r²SCAN+U predicts that Ge2VO6 (P21/c) has a per-atom electron population of the occupied Ge(4s) states of 0.5, a DOS-weighted average of E − E_VBM over occupied Ge 4s states of -8.88 eV, a per-atom electron population of the occupied Ge(4p) states of 0.9, a DOS-weighted average of E − E_VBM over occupied Ge 4p states of -5.68 eV, a per-atom electron population of the occupied V(3d) states of 2.9 and a DOS-weighted average of E − E_VBM over occupied V 3d states of -3.76 eV.

r²SCAN gives LaGe (Pnma) a per-atom electron population of the occupied Ge(4p) states of 2.7 and a germanium 4p band centre (filled states only, Fermi level at zero) of -2.40 eV.

r²SCAN gives Al2RuZr (P4/mmm) a per-atom electron population of the occupied Zr(4d) states of 3.2, a zirconium 4d band centre (filled states only, Fermi level at zero) of -1.58 eV, a per-atom electron population of the occupied Ru(4d) states of 7.7, a ruthenium 4d band centre (filled states only, Fermi level at zero) of -2.41 eV, a per-atom electron population of the occupied Al(3p) states of 2.1 and an aluminum 3p band centre (filled states only, Fermi level at zero) of -3.29 eV.

r²SCAN gives Fe3Ta2Hf (P4/mmm) a per-atom electron population of the occupied Hf(5d) states of 3.2, a hafnium 5d band centre (filled states only, Fermi level at zero) of -2.30 eV, a per-atom electron population of the occupied Ta(5d) states of 4.1, a tantalum 5d band centre (filled states only, Fermi level at zero) of -2.82 eV, a per-atom electron population of the occupied Fe(3d) states of 6.9 and an iron 3d band centre (filled states only, Fermi level at zero) of -2.02 eV.

r²SCAN+U gives Cr2GaFrO8 (P-3) a per-atom electron population of the occupied Ga(4s) states of 0.4, a DOS-weighted average of E − E_VBM over occupied Ga 4s states of -6.25 eV, a per-atom electron population of the occupied Ga(4p) states of 0.7, a DOS-weighted average of E − E_VBM over occupied Ga 4p states of -4.29 eV, a per-atom electron population of the occupied Cr(3d) states of 3.9 and a DOS-weighted average of E − E_VBM over occupied Cr 3d states of -3.51 eV.

r²SCAN gives Cd2Rh5La15 (R3m) a per-atom electron population of the occupied La(5d) states of 2.2, a lanthanum 5d band centre (filled states only, Fermi level at zero) of -1.47 eV, a per-atom electron population of the occupied La(4f) states of 0.1, a lanthanum 4f band centre (filled states only, Fermi level at zero) of -1.56 eV, a per-atom electron population of the occupied Rh(4d) states of 8.3 and a rhodium 4d band centre (filled states only, Fermi level at zero) of -2.67 eV.

r²SCAN predicts that Hf3Sc2N4 (P-3m1) has a per-atom electron population of the occupied Sc(3d) states of 1.6, a scandium 3d band centre (filled states only, Fermi level at zero) of -3.84 eV, a per-atom electron population of the occupied Hf(5d) states of 2.5, a hafnium 5d band centre (filled states only, Fermi level at zero) of -3.04 eV, a per-atom electron population of the occupied N(2p) states of 4.2 and a nitrogen 2p band centre (filled states only, Fermi level at zero) of -4.84 eV.

r²SCAN predicts that EuMn2P2 (P-3m1) has a per-atom electron population of the occupied Eu(5d) states of 1.8, a per-atom electron population of the occupied Eu(4f) states of 6.8, a europium 4f band centre (filled states only, Fermi level at zero) of -0.27 eV, a per-atom electron population of the occupied Mn(3d) states of 5.5, a manganese 3d band centre (filled states only, Fermi level at zero) of -3.27 eV and a per-atom electron population of the occupied P(3p) states of 4.2.